Calculated properties

1. bare TiN(100) slab, reaction Mo(CO)6 → Mo(CO)5* + CO* at a full inhibitor layer of benzenethiol (bound by PhSH → C6H5S* + ½ H2; 2.8 per nm²), less one molecule per cell,, 1.78 nm² periodic slab model: r2SCAN+rVV10 (remark: the inhibitors move aside, over an unknown barrier) reacting Mo-C distance at the transition state 2.22 Å, reacting C-Ti distance at the transition state 2.65 Å